DFT results

We ran transition-state theory on rev-vdW-DF2//r²SCAN+rVV10 on bis(acetylacetonato)dioxomolybdenum adsorbed on a full inhibitor layer of bis(dimethylamino)dimethylsilane (bound by SiMe2(NMe2)2 → SiC4H12N* + C2H6N*; 1.3 per nm²), less one molecule per cell, on clean W(110) (1.48 nm² supercell, gas pressure 10 Pa) (remark: not checked against measurements; with estimated vibrations) and found that its log10 of the equilibrium fractional coverage by the intact molecule, ignoring reactions (250 °C) is 0.0.

When tris(cyclopentadienyl)lanthanum adsorbed on a full inhibitor layer of (dimethylamino)trimethylsilane (bound by SiMe3(NMe2) + H* → SiC3H9* + C2H7N; 2.5 per nm²), less one molecule per cell, on amorphous HfO2 surface with an OH density of 6.7 nm⁻² (1.19 nm² supercell, gas pressure 10 Pa) is calculated with transition-state theory on rev-vdW-DF2//r²SCAN+rVV10 (remark: not checked against measurements; one patch of a glass that a learned potential made; with estimated vibrations), the log10 of the equilibrium fractional coverage by the intact molecule, ignoring reactions (250 °C) is -5.1.